r²SCAN gives the 193Ir Mössbauer effect in La2Ni3IrSi4 [P4mm] an isomer shift against Ir metal (Ir) of 1.10 mm/s.
r²SCAN predicts that the 193Ir Mössbauer spectrum of Y3Ir2Sn4 [C2/m] has an isomer shift against Ir metal (Ir) of -0.60 mm/s.
r²SCAN predicts that the 193Ir Mössbauer effect in Ti4Ir2In5 [P2/m] has an isomer shift against Ir metal (Ir) of 1.37 mm/s.
r²SCAN gives the 193Ir Mössbauer spectrum of WIrZn [P4/nmm] an isomer shift against Ir metal (Ir) of 0.32 mm/s.
r²SCAN gives the 193Ir Mössbauer effect in LaIrAl [Pnma] an isomer shift against Ir metal (Ir) of 1.59 mm/s.
r²SCAN gives the 193Ir Mössbauer effect in BaIrSi2 [R-3m] an isomer shift against Ir metal (Ir) of 0.69 mm/s.
r²SCAN gives the 193Ir Mössbauer effect in Ca3IrCu [Pmmn] an isomer shift against Ir metal (Ir) of 2.06 mm/s.
r²SCAN gives the 193Ir Mössbauer spectrum of Mg2RuIrP2 [Ibam] an isomer shift against Ir metal (Ir) of -0.59 mm/s.
r²SCAN gives the 193Ir Mössbauer effect in CaZnIrO5 [C2/c] an isomer shift against Ir metal (Ir) of 0.77 mm/s.
r²SCAN predicts that the 193Ir Mössbauer effect in IrCu2 [P-3m1] has an isomer shift against Ir metal (Ir) of 0.55 mm/s.
r²SCAN predicts that the 193Ir Mössbauer spectrum of Ti6IrC4 [Cmcm] has an isomer shift against Ir metal (Ir) of 2.60 mm/s.
r²SCAN gives the 193Ir Mössbauer effect in NaPb2IrO6 [R3] an isomer shift against Ir metal (Ir) of 0.38 mm/s.